a-HfO2 with an OH site density of 6.7 sites/nm², trichloro(cyclopentadienyl)hafnium adsorbed on a full inhibitor layer of acetic acid (bound by AcOH + OH* → C2H3O2* + H2O; 6.7 per nm²), cell footprint 1.19 nm², gas pressure set to 10 Pa by transition-state theory on r2SCAN+rVV10 (remark: not checked against measurements; one patch of a glass that a learned potential made; with estimated vibrations) → log10 of the equilibrium fractional coverage of the molecular (non-dissociated) precursor state at 250 °C, ignoring its reactions -5.5
clean Ru(0001), HfCl4 adsorbed on a full inhibitor layer of CF3C2H4SH (bound by CF3C2H4SH → C3H4SF3* + ½ H2; 5.7 per nm²), cell footprint 1.57 nm², gas pressure set to 10 Pa by transition-state theory on r2SCAN+rVV10 (remark: not checked against measurements; with estimated vibrations) → log10 of the equilibrium fractional coverage of the molecular (non-dissociated) precursor state at 250 °C, ignoring its reactions -10.2
TiN(111) covered by a complete O layer continuing the N sublattice, with H on one third of the O atoms, tricarbonyl(trimethylenemethane)ruthenium adsorbed on a full inhibitor layer of 3-hexyne (bound by hexyne + H* → C6H11*; 3.1 per nm²), less one molecule per cell,, cell footprint 1.62 nm², gas pressure set to 10 Pa by transition-state theory on r2SCAN+rVV10 (remark: not checked against measurements; with estimated vibrations) → log10 of the equilibrium fractional coverage of the molecular (non-dissociated) precursor state at 250 °C, ignoring its reactions -9.3
bare W(110), H2 adsorbed on a full inhibitor layer of ethanethiol (bound by EtSH → C2H5S* + ½ H2; 6.1 per nm²), 1.48 nm² cell, gas at 10 Pa by transition-state theory on r2SCAN+rVV10 (remark: this method missed its lab check on layers' densities and losses) → log10 of the equilibrium fractional coverage of the molecular (non-dissociated) precursor state at 250 °C, ignoring its reactions -6.3
clean Cu(110), HfCl4 adsorbed on a full inhibitor layer of (dimethylamino)trimethylsilane (bound by SiMe3(NMe2) → SiC5H14N* + ½ H2; 1.9 per nm²), cell footprint 1.08 nm², gas pressure set to 10 Pa by transition-state theory on r2SCAN+rVV10 (remark: not checked against measurements; with estimated vibrations) → log10 of the equilibrium fractional coverage of the molecular (non-dissociated) precursor state at 250 °C, ignoring its reactions -2.3
(101)-oriented α-cristobalite SiO2 capped with 4.9 Cl atoms per nm² of surface, MoOCl4 adsorbed, cell footprint 1.63 nm², gas pressure set to 10 Pa by transition-state theory on ωB97M-V//r2SCAN+rVV10 (remark: not checked against measurements) → log10 of the equilibrium fractional coverage of the molecular (non-dissociated) precursor state at 250 °C, ignoring its reactions -8.5